Computed values

Calculations on TlInS2-II with r2SCAN+rVV10 yield a ΔHf of -0.71 eV per atom. With r2SCAN, we obtain for orthorhombic AuCd (Cmcm, no. 63) a ΔHf of -0.21 eV per atom. Measurements on AuCd (phase not stated) find a formation enthalpy of -9.28 kcal/mol (298.15 K). With r2SCAN+U+rVV10, we obtain for fairfieldite (Ca2Mn(PO4)2·2H2O) a highest magnetic moment on any atom of 4.26 μ_B, a magnetization of 0.00 T and an energy by which FM order is favored over the best competing order of -1 meV per magnetic atom. With r2SCAN+rVV10, we obtain for tetragonal AcTh2PS4 (I4/mcm, no. 140) a calculated electronic band gap of 0.46 eV. With PBE, we obtain for monoclinic LiNiFeF6 (Cm, no. 8) a highest magnetic moment on any atom of 3.85 μ_B, a magnetization of 0.00 T and an energy by which FM order is favored over the best competing order of -52 meV per magnetic atom. Calculations on CrPdAu3 (Cmcm) with r2SCAN yield a calculated electronic band gap of 0.00 eV. Calculations on hexagonal PrPt2B (P6222, no. 180) with PBE yield a ρ_calc of 12.77 g/cm^3, a signed distance to the hull of all other phases (positive above) of -59 meV atom⁻¹ and a density of states at the Fermi energy of 0.27 per eV per atom. Calculations on hexagonal GdNiAs (P63/mmc, no. 194) with r2SCAN yield a magnetic moment of 2.40 μB/atom.